Calculated properties

Calculations on a Si dangling bond (backed by three Si, a centre of the Pb family) near the interface of Si(001)/SiO2 interface, model 2 (1.2 Å into the Si from interface 2, total charge 0, reaction: Si-H + HF → Si-F + H2) with HSE06 hybrid DFT (remark: one path at one site in one model; the products have a lower arrangement; not checked against measurements) yield a reaction energy (final less initial state) of -0.23 eV.